{"compound": "HfMnO4", "space_group": "P2/c, #13", "system": "N_O (next to 2 Hf and 1 Mn), 1 in 16", "method": "PBEsol+U", "remark": "not the ground state; doubtful", "net spin moment of the cell [μB]": 11, "largest spin moment on one atom [μB]": 2.958}
{"compound": "SrB2MnO6", "space_group": "R-3", "system": "neutral Mn-on-Sr antisite, 40-atom cell", "method": "r2SCAN", "net spin moment of the cell [μB]": 17, "largest spin moment on one atom [μB]": 4.603}
{"compound": "CaBiO2I", "space_group": "I4mm, #107", "system": "In_Ca, 1 in 5", "method": "r2SCAN", "net spin moment of the cell [μB]": 1, "largest spin moment on one atom [μB]": 0.200}
{"compound": "V2ReMoS8", "space_group": "Pmm2, #25", "system": "neutral v_S (next to 2 Mo and 1 V), 24-atom cell", "method": "HISS", "net spin moment of the cell [μB]": 2, "largest spin moment on one atom [μB]": 1.459}
{"compound": "beta-zinc molybdenum oxide", "system": "Rh_Mo, 1 in 4", "method": "r2SCAN", "net spin moment of the cell [μB]": 3, "largest spin moment on one atom [μB]": 1.273}
{"compound": "Na4CoO4", "space_group": "P-1, #2", "system": "Cl_O (site 4 of 4), 1 in 16", "method": "SCAN+rVV10", "remark": "not the ground state", "net spin moment of the cell [μB]": 19, "largest spin moment on one atom [μB]": 3.140}
{"compound": "FeRh4", "space_group": "I4/mmm, #139", "system": "neutral V_Rh (next to 12 Rh), 25-atom cell", "method": "HSEsol", "remark": "not the ground state; doubtful", "net spin moment of the cell [μB]": 25.41}
{"compound": "stannite copper zinc tin sulphide", "system": "Mn_Cu, 12.5% Mn", "method": "PBEsol", "remark": "doubtful: the moment doesn't fit the electron count, so bands are partly filled on this k-mesh", "net spin moment of the cell [μB]": 4.446, "largest spin moment on one atom [μB]": 3.746}
{"compound": "In4Ga3As6Sb", "space_group": "R3m, #160", "system": "neutral Sb_In (site 4 of 4), 42-atom cell", "method": "r2SCAN", "remark": "doubtful", "net spin moment of the cell [μB]": 0.250, "largest spin moment on one atom [μB]": 0.058}
{"compound": "triiron tetraselenide", "space_group": "R-3, #148", "system": "S_Se (4-fold site), 1 in 16", "method": "HISS", "net spin moment of the cell [μB]": 32, "largest spin moment on one atom [μB]": 3.068}
{"compound": "double perovskite Sr2AlTaO6", "space_group": "Fm-3m", "system": "Rh substituting for Ta, 1 in 4", "method": "HSE06", "net spin moment of the cell [μB]": 2, "largest spin moment on one atom [μB]": 1.169}
{"compound": "NaAlSe2", "space_group": "C2/m, #12", "system": "neutral V_Al, 32-atom cell", "method": "r2SCAN", "net spin moment of the cell [μB]": 1, "largest spin moment on one atom [μB]": 0.192}
{"compound": "Li8TeSe3O16", "space_group": "P2, #3", "system": "neutral V_Li (site 2 of 5), 28-atom cell", "method": "mBJ", "net spin moment of the cell [μB]": 1, "largest spin moment on one atom [μB]": 0.775}
{"compound": "half-Heusler TiPtGe", "space_group": "F-43m, #216", "system": "Cr_Ti, 25% Cr", "method": "mBJ", "net spin moment of the cell [μB]": 2, "largest spin moment on one atom [μB]": 2.143}
{"compound": "hexagonal diamond Si", "space_group": "P63/mmc", "system": "Au substituting for Si, 1 in 48", "method": "r²SCANh", "net spin moment of the cell [μB]": 1, "largest spin moment on one atom [μB]": 0.079}
{"compound": "BaCuP2O7", "space_group": "P-1, #2", "system": "neutral V_O (site 4 of 7), 44-atom cell", "method": "r2SCAN", "net spin moment of the cell [μB]": 4, "largest spin moment on one atom [μB]": 0.740}